Relaxed structures from a DFT study of atomic Al adsorbed on Al/Ir-terminated IrAl(110) precovered with 3.9 Al per nm²

They can include metastable forms and reference structures, such as a clean host or a free molecule. Learned potentials proposed many of the starting structures, and made any amorphous part.

A slab (Al37Ir32), relaxed in rev-vdW-DF2 with the first 32 atoms held:
69
Lattice="10.4141 0 0 -3.4714 9.8185 0 0 0 22.5" pbc="T T F"
Ir 0.868 1.227 6
Al 3.471 1.227 6
Ir 6.075 1.227 6
Al 8.678 1.227 6
Al 0 3.682 6
Ir 2.603 3.682 6
Al 5.207 3.682 6
Ir 7.81 3.682 6
Ir -0.868 6.136 6
Al 1.736 6.136 6
Ir 4.339 6.136 6
Al 6.943 6.136 6
Al -1.736 8.591 6
Ir 0.868 8.591 6
Al 3.471 8.591 6
Ir 6.075 8.591 6
Al 0 0 8.126
Ir 2.603 0 8.126
Al 5.207 0 8.126
Ir 7.81 0 8.126
Ir -0.868 2.455 8.126
Al 1.736 2.455 8.126
Ir 4.339 2.455 8.126
Al 6.943 2.455 8.126
Al -1.736 4.909 8.126
Ir 0.868 4.909 8.126
Al 3.471 4.909 8.126
Ir 6.075 4.909 8.126
Ir -2.603 7.364 8.126
Al 0 7.364 8.126
Ir 2.603 7.364 8.126
Al 5.207 7.364 8.126
Ir 0.868 1.245 10.245
Al 3.461 1.234 10.237
Ir 6.072 1.217 10.229
Ir 2.587 3.676 10.245
Ir 7.827 3.688 10.245
Ir -0.868 6.119 10.245
Ir 4.342 6.147 10.23
Al 6.953 6.13 10.237
Ir 0.877 8.597 10.23
Al 3.471 8.591 10.216
Ir 6.066 8.585 10.229
Al 8.687 1.239 10.267
Al 0 3.682 10.31
Al 5.207 3.682 10.271
Al 1.727 6.125 10.268
Al -1.736 8.591 10.271
Al 6.935 2.447 12.338
Al 3.479 4.917 12.34
Al 0.004 7.373 12.338
Al 6.938 9.809 12.339
Ir 2.597 0.021 12.366
Al 5.148 0.042 12.449
Ir 9.511 2.405 12.438
Ir 4.317 2.453 12.367
Ir 6.097 4.91 12.366
Ir 0.902 4.958 12.438
Ir -2.597 7.343 12.366
Al 5.266 7.322 12.449
Ir 2.641 7.417 12.366
Ir 4.302 9.767 12.363
Al 1.716 2.468 12.589
Al -1.716 4.895 12.588
Al 5.21 3.681 14.273
Al -1.734 8.591 14.273
Al 8.614 1.138 14.387
Al 1.795 6.226 14.387
Al 3.473 8.595 14.491

A slab (Al37Ir32), relaxed in rev-vdW-DF2 with the first 32 atoms held:
69
Lattice="10.4141 0 0 -3.4714 9.8185 0 0 0 22.5" pbc="T T F"
Ir 0.868 1.227 6
Al 3.471 1.227 6
Ir 6.075 1.227 6
Al 8.678 1.227 6
Al 0 3.682 6
Ir 2.603 3.682 6
Al 5.207 3.682 6
Ir 7.81 3.682 6
Ir -0.868 6.136 6
Al 1.736 6.136 6
Ir 4.339 6.136 6
Al 6.943 6.136 6
Al -1.736 8.591 6
Ir 0.868 8.591 6
Al 3.471 8.591 6
Ir 6.075 8.591 6
Al 0 0 8.126
Ir 2.603 0 8.126
Al 5.207 0 8.126
Ir 7.81 0 8.126
Ir -0.868 2.455 8.126
Al 1.736 2.455 8.126
Ir 4.339 2.455 8.126
Al 6.943 2.455 8.126
Al -1.736 4.909 8.126
Ir 0.868 4.909 8.126
Al 3.471 4.909 8.126
Ir 6.075 4.909 8.126
Ir -2.603 7.364 8.126
Al 0 7.364 8.126
Ir 2.603 7.364 8.126
Al 5.207 7.364 8.126
Ir 0.88 1.24 10.222
Al 3.473 1.228 10.235
Ir 6.065 1.214 10.22
Ir 2.592 3.683 10.231
Ir 7.83 3.703 10.213
Ir -0.869 6.125 10.241
Ir 4.342 6.147 10.241
Ir 0.882 8.591 10.232
Ir 6.057 8.569 10.213
Al 8.679 1.227 10.287
Al -0.004 3.674 10.268
Al 5.206 3.692 10.278
Al 1.736 6.137 10.283
Al 6.942 6.137 10.269
Al -1.733 8.581 10.278
Al 3.477 8.598 10.269
Al 7.01 2.467 12.231
Al 6.88 9.802 12.232
Ir 2.612 0.025 12.347
Ir 4.336 2.431 12.347
Ir 7.77 0.002 12.422
Ir -0.821 2.45 12.423
Ir 0.864 4.907 12.379
Al 3.506 4.882 12.384
Ir 6.085 4.902 12.39
Al -0.029 7.39 12.385
Ir 2.611 7.366 12.381
Ir 7.805 7.369 12.39
Al 1.764 2.464 12.534
Al 1.713 9.811 12.54
Al 8.677 4.907 12.573
Al 5.212 7.362 12.581
Al 5.564 3.359 14.267
Al 1.746 6.128 14.277
Al -2.076 8.905 14.266
Al 7.36 1.148 14.615
Al -0.402 1.308 14.617
